DFT results

4H-silicon carbide, Fe on the Si site, polytype: 4H, defect charge: +1, total spin: 3/2, Si site: hexagonal, approx. defect point group: C3v by PBEsol on HSE06 geometries (remark: the ground state is unsure; not a gapped ground state in this method) → net spin on all the C atoms 0.20 electrons, net spin on all the Fe atoms 2.52 electrons, net spin on all the Si atoms 0.28 electrons